Computed values

formula; space group; case; functional; remark; result; observed
YLuBiO2; Cmmm; 1 + 1 superlattice; LAK; doubtful; "reflectivity R(λ = 589 nm) 9.408 %; n(589 nm) 1.876; Im(ñ) at 589 nm 0.107"; -
AlTa3; Cmcm; -; PBEsol; -; "reflectivity R(λ = 589 nm) 53.93 %; n(589 nm) 3.430; n(193 nm) 1.583"; -
IrPb2; Fm-3m; -; mBEEF; -; "reflectivity R(λ = 589 nm) 66.56 %; n(589 nm) 2.994; Im(ñ) at 589 nm 4.456; n(193 nm) 1.358; Im(ñ) at 193 nm 2.167"; -
yttrium diselenide; Immm; -; revTPSS; doubtful; "reflectivity R(λ = 589 nm) 21.32 %; n(589 nm) 2.554; Im(ñ) at 589 nm 0.593"; -
CdSiTi2; R-3m; -; PBEsol; -; "reflectivity R(λ = 589 nm) 49.48 %; n(589 nm) 2.888; Im(ñ) at 589 nm 2.784; n(193 nm) 1.023; Im(ñ) at 193 nm 2.241"; -
NiAs-type IrSn; -; -; r2SCAN; -; "reflectivity R(λ = 589 nm) 59.77 %; n(589 nm) 2.146; Im(ñ) at 589 nm 3.382; n(193 nm) 1.558; Im(ñ) at 193 nm 2.511"; -
MnNiSeS; Pmm2; 1 + 1 superlattice; LDA; -; "reflectivity R(λ = 589 nm) 41.50 %; n(589 nm) 2.615; Im(ñ) at 589 nm 2.193; n(193 nm) 1.599; Im(ñ) at 193 nm 1.444"; -
MnPtSe4; C2/m; -; rMGGAC; -; "reflectivity R(λ = 589 nm) 41.79 %; n(589 nm) 3.642; Im(ñ) at 589 nm 1.865; n(193 nm) 1.505; Im(ñ) at 193 nm 1.054"; -
Ag3Mg3Pt2; R-3m; superlattice with 1/1 periodicity; r2SCAN; -; "reflectivity R(λ = 589 nm) 61.45 %; n(589 nm) 1.978; Im(ñ) at 589 nm 3.414; Im(ñ) at 193 nm 1.476"; -
CCr2N; C2/m; superlattice with 2/2 periodicity; r2SCAN; -; "reflectivity R(λ = 589 nm) 64.52 %; n(589 nm) 3.290; Im(ñ) at 589 nm 4.322; n(193 nm) 2.218; Im(ñ) at 193 nm 2.334"; -
CCdTi2; R-3m; -; TASK; -; "reflectivity R(λ = 589 nm) 50.42 %; n(589 nm) 3.034; Im(ñ) at 589 nm 2.864; n(193 nm) 1.334; Im(ñ) at 193 nm 2.524"; -
AgAuBi2CuIn; Pmm2; superlattice with 1/1 periodicity; PBEsol; -; "reflectivity R(λ = 589 nm) 69.88 %; n(589 nm) 1.971; Im(ñ) at 589 nm 4.165; n(193 nm) 0.894; Im(ñ) at 193 nm 1.836"; -
AgCdCuS4Sn; I-4; -; PBEsol; -; "reflectivity R(λ = 589 nm) 21.34 %; n(589 nm) 2.437; Im(ñ) at 589 nm 0.762; n(193 nm) 2.083; Im(ñ) at 193 nm 1.884"; -
Ru2SiV; Fm-3m; -; r2SCAN; not the ground state; "reflectivity R(λ = 589 nm) 55.39 %; n(589 nm) 5.976; Im(ñ) at 589 nm 2.218; n(193 nm) 1.217"; -
BaGeSi; P2/m; superlattice with 1/1 periodicity; MS2; -; "reflectivity R(λ = 589 nm) 45.02 %; n(589 nm) 3.878; Im(ñ) at 589 nm 2.102; n(193 nm) 0.782; Im(ñ) at 193 nm 2.159"; -
CoFeGaMn; Pmm2; superlattice with 2/2 periodicity; PBEsol; doubtful; "reflectivity R(λ = 589 nm) 61.87 %; n(589 nm) 3.469; Im(ñ) at 589 nm 4.052; n(193 nm) 1.747; Im(ñ) at 193 nm 1.658"; -
CePt4; I4/mmm; -; r2SCAN; -; "reflectivity R(λ = 589 nm) 61.78 %; n(589 nm) 4.059; Im(ñ) at 589 nm 4.109; n(193 nm) 1.204; Im(ñ) at 193 nm 2.050"; -
rock salt cadmium telluride; Fm-3m; -; r2SCAN; -; "reflectivity R(λ = 589 nm) 39.37 %; n(589 nm) 4.224; n(193 nm) 1.153"; CdTe (F-43m): refractive index 2.67 (at 2000 nm)